Na2HgSnCl6 (space group R3) by vdW-DF2 => average volume per atom 28.2 Å^3/atom
Hf2FeZn3 (space group R-3m, no. 166) by MACE-MPA-0 (machine-learned potential) => C44 71.93 GPa, maximum zone-centre phonon frequency ω_max of the modelled cell 282.0 cm^-1, Poisson's ratio (Voigt–Reuss–Hill average) 0.292, longitudinal wave velocity of the polycrystalline aggregate 4.168 km s⁻¹, transverse elastic wave velocity in the polycrystal 2.257 km s⁻¹, Debye temperature from elastic constants 299.8 K